V2Fe3Ge2 (R3m), (01-12) surface, ending in 2 V over 2 Fe, from the bulk band edges by HSE06 hybrid DFT -> electron affinity 3.0 eV
Ag2CuVTe4(111) surface (No. 111), outermost layer V, subsurface Te, from the bulk band edges by HSE06 hybrid DFT -> electron affinity 3.4 eV